{"compound": "ZnInGaO4", "space_group": "R3m", "system": "Mn_Ga, ordered structure, neutral charge state, 4 unpaired electrons", "method": "r2SCAN", "on-site force constant of Mn (softest direction) [eV/Å²]": 15.4, "on-site force constant of Mn (intermediate direction) [eV/Å²]": 15.4, "on-site force constant of Mn (stiffest direction) [eV/Å²]": 23.9}